HSE06 predicts that Ti in an interstitial position (Ti_i) in CdMg3Te4 (P-43m) (an ordered alloy) has a r_min(Ti–Te), charge state q = +3 of 2.69 Å and a r_min(Ti–Te), charge state q = +2 of 3.05 Å.